First-principles data

ErHCl (space group R-3m)
functional: r2SCAN+D3(BJ)
magnetic moment per atom: 0.94 μB/atom

KTmS2 (space group R-3m)
functional: HSE12
magnetic moment per atom: 0.50 μB/atom

LaVO3 (space group Pnma), (100) surface, 11.0 Å film
functional: GGA-PBEsol
remark: not the ground state
magnetic moment per atom: 0.40 μB/atom

GaS8Ti2V2 (space group Imm2)
functional: r²SCAN
magnetic moment per atom: 0.38 μB/atom

Co8Al3Si5 (space group P1)
functional: r²SCAN
magnetic moment per atom: 0.30 μB/atom

GdInPt2, thin (10-10)-oriented layer, ~8 Å thick, outermost Gd replaced by La
functional: r²SCAN
magnetic moment per atom: 0.90 μB/atom

Co4PdNi (space group P-6m2), (11-20) surface, 6.3 Å film
functional: WC
magnetic moment per atom: 1.37 μB/atom

(110)-oriented Co2Pt3 surface (space group I4/mmm), slab thickness = 7.6 Å
functional: GGA-PBEsol
magnetic moment per atom: 0.99 μB/atom

FeMn2CoNi8 (space group P-31m)
functional: PBEsol+SOC
magnetic moment per atom: 1.26 μB/atom

MnCoRh2Al4 (space group I4mm)
functional: SOGGA
magnetic moment per atom: 0.21 μB/atom

RhPtNi2 (space group I-4m2), (100) surface, 7.3 Å film
functional: GGA-PBEsol
magnetic moment per atom: 0.41 μB/atom

europous iodide (EuI2) (space group Pbca)
functional: GGA-PBEsol
magnetic moment per atom: 2.33 μB/atom

FeBiO4 (space group I41md), (110) surface, 7.3 Å film
functional: HSE
magnetic moment per atom: 0.50 μB/atom

(11-20)-oriented FePd3 surface (space group R-3m), slab thickness = 4.1 Å
functional: DFT-LDA
magnetic moment per atom: 1.03 μB/atom

MgSc2MnO6 (space group R-3)
functional: r²SCAN
magnetic moment per atom: 0.30 μB/atom

L12 MnNi3 (space group Pm-3m)
functional: GGA-PBEsol
magnetic moment per atom: 1.13 μB/atom
experimental value: saturation moment per atom = 1.1 μB (Cu3Au type, 0 K, ordered state)

Fe5PtV2 (space group C222)
functional: GGA-PBEsol
remark: doubtful
magnetic moment per atom: 0.97 μB/atom

In5Ti2, thin (100)-oriented layer, ~10 Å thick, outermost In replaced by Ga
functional: HSE
magnetic moment per atom: 0.31 μB/atom

Hf2MoS5Se5Ti2 (space group Cm)
functional: HSE
magnetic moment per atom: 0.13 μB/atom

AuGeLa2, thin (110)-oriented layer, approximately 10 Å thick, indexed in the ordered unit cell, with Ce on the outermost La sites
functional: r²SCAN
magnetic moment per atom: 0.48 μB/atom

(10-10)-oriented IrNi5 surface (space group P-62m), slab thickness = 11.3 Å
functional: HSE
magnetic moment per atom: 0.93 μB/atom

(100)-oriented Si2Ti2V surface (space group P4/mbm), slab thickness = 12.9 Å
functional: vdW-DF2
magnetic moment per atom: 0.14 μB/atom

YScCuS2Te2O14 (space group P1)
functional: GGA-PBEsol
magnetic moment per atom: 0.05 μB/atom

AlFe2Pd8 (space group C2/m)
functional: GGA-PBEsol
magnetic moment per atom: 0.71 μB/atom

IrMn2Sc3Sn3 (space group Amm2)
functional: BLYP
magnetic moment per atom: 0.75 μB/atom

(10-10)-oriented MnNiSe2 surface (space group P-3m1), slab thickness = 9.4 Å
functional: r2SCAN+rVV10
magnetic moment per atom: 1.60 μB/atom

(110)-oriented Al2CoCu2 surface (space group I4mm), slab thickness = 8.4 Å
functional: vdW-DF2
magnetic moment per atom: 0.10 μB/atom

RuTlTeO6 (space group P312), (11-20) surface, 10.5 Å film
functional: r²SCAN
magnetic moment per atom: 0.01 μB/atom

(001)-oriented MnNi5Pt6 surface (space group P2/m), slab thickness = 12.9 Å
functional: GGA-PBEsol
magnetic moment per atom: 0.66 μB/atom

(110)-oriented L21 Co2SiTi surface, slab thickness = 8.0 Å
functional: GGA-PBEsol
magnetic moment per atom: 0.04 μB/atom

C2NiSc, thin (100)-oriented layer, ~8 Å thick, outermost Ni replaced by Cu
functional: HISS
magnetic moment per atom: 0.06 μB/atom

(010)-oriented Co4Ga3Hf2 surface (space group C2/m), slab thickness = 8.6 Å
functional: HSE
magnetic moment per atom: 0.49 μB/atom